DFT results

With r²SCAN, we obtain for hydrogen–vacancy complex (one H in V_O) in low-density amorphous InGaZnO4 with ρ = 5.53 g/cm³ (charge +1, with H bonded to Ga at 1.58 Å, In at 2.35 Å, and 2.51 Å from the nearest O) (remark: a learned potential made the glass; this method's wavenumbers just missed their lab check) a highest harmonic wavenumber of H of 1828 cm-1 and a Bader charge of H of -0.43 e. Calculations on interstitial H in amorphous In-Ga-Zn-O with an In:Ga:Zn atomic ratio of 2:1:1 (charge -1, with H bonded to Ga at 1.78 Å, In at 2.03 Å, and 2.40 Å from the nearest O) with r²SCAN (remark: a learned potential made the glass; this method's wavenumbers just missed their lab check) yield a highest harmonic wavenumber of H of 1204 cm-1 and a Bader charge of H of -0.48 e. Calculations on an O vacancy holding one H in amorphous In-Ga-Zn oxide (In:Ga:Zn = 2:1:2) (charge +1, with H bonded to Zn at 1.67 Å, Zn at 1.71 Å, and 2.78 Å from the nearest O) with r²SCAN (remark: a learned potential made the glass; this method's wavenumbers just missed their lab check) yield a highest harmonic wavenumber of H of 1444 cm-1 and a Bader charge of H of -0.44 e. Calculations on interstitial H in amorphous In-Ga-Zn-O with an In:Ga:Zn atomic ratio of 1:2:1 (charge -1, with H bonded to Zn at 1.59 Å, Ga at 1.79 Å, and 2.53 Å from the nearest O) with r²SCAN (remark: a learned potential made the glass; this method's wavenumbers just missed their lab check) yield a highest harmonic wavenumber of H of 1749 cm-1 and a Bader charge of H of -0.45 e. With r²SCAN, we obtain for an H at an O vacancy site in amorphous In Zn oxide with In and Zn in the atomic ratio 1:3 (charge -1, with H bonded to Zn at 1.59 Å, Zn at 1.68 Å, In at 2.40 Å, and 2.49 Å from the nearest O) (remark: a learned potential made the glass; this method's wavenumbers just missed their lab check) a highest harmonic wavenumber of H of 1955 cm-1 and a Bader charge of H of -0.48 e. With r²SCAN, we obtain for H at an interstitial site in amorphous Ga-Zn oxide (Ga:Zn = 1:1 at. ratio) (charge -1, with H bonded to Zn at 1.69 Å, Zn at 1.71 Å, and 2.50 Å from the nearest O) (remark: a learned potential made the glass; this method's wavenumbers just missed their lab check) a highest harmonic wavenumber of H of 1336 cm-1 and a Bader charge of H of -0.41 e. With r²SCAN, we obtain for hydrogen-occupied oxygen vacancy (one H) in a-In-Ga-Zn-O, metal atomic ratio In:Ga:Zn = 5:1:6 (charge +1, with H bonded to In at 1.80 Å, Zn at 1.90 Å, and 2.42 Å from the nearest O) (remark: a learned potential made the glass; this method's wavenumbers just missed their lab check) a highest harmonic wavenumber of H of 1595 cm-1 and a Bader charge of H of -0.41 e. With r²SCAN, we obtain for interstitial H in amorphous In-Ga-Zn-O with an In:Ga:Zn atomic ratio of 2:3:1 (charge -1, with H bonded to In at 1.78 Å, In at 1.96 Å, and 2.44 Å from the nearest O) (remark: a learned potential made the glass; this method's wavenumbers just missed their lab check) a highest harmonic wavenumber of H of 1663 cm-1 and a Bader charge of H of -0.42 e.